Simulation summary

Within DFT (r2SCAN), Sn2Ta2O7 (C2/m) is found to have an average bond length from Ta to its 4 closest atoms of 1.904 angstrom.